Computed values

The point defect H$_\text{i}$ in diamond-cubic germanium (space group #227) was studied in DFT-HSE06 (remark: shallow levels aren't counted), where its most positive stable charge state equals 1 e and its minimum stable defect charge q equals -1 e. The (B$_\text{Si}$ + F$_\text{O}$) complex in Si$_{2}$N$_{2}$O (disilicon dinitride oxide) (space group #36) was studied in DFT-HSE06 (remark: shallow levels aren't counted), where its most positive stable charge state equals 0 e.